Within DFT-r2SCAN, the (31-41) twin boundary in hcp Hf is found to have a shortest hafnium-hafnium distance of 2.83 angstrom.